SnGe5N8 [F-43m, No. 216] | WC | computed lowest direct band-gap energy E_dir 1.783 eV